We ran r²SCAN on Ca3IrO6 [R-3] (at 600 kelvin) and found that its 100 × F_cubic/F_harmonic at classical thermal displacements is 23, its percentage share of four-phonon interactions in the scattering of heat-conducting phonons is 6 and its Wigner coherence term as a percentage of total κ_L is 14.
We ran r2SCAN+U on FeO6TeY [P-31c] (at 300 kelvin) and found that its 100 × F_cubic/F_harmonic at classical thermal displacements is 14, its percentage share of four-phonon interactions in the scattering of heat-conducting phonons is 3 and its Wigner coherence term as a percentage of total κ_L is 4.